Computed values

rhombohedral N2 O2 Pt1 (R-3m) / LAK / calculated E_g (direct): 2.740 eV